DFT results

* RhSn2 [I4/mcm, No. 140], Ge at the Sn position, substitution level 1/16: PBEsol+DMFT largest persistent d-electron local moment in the paramagnet 0.054 μ_B, maximum short-time (τ = 0) d-shell moment 1.161 μ_B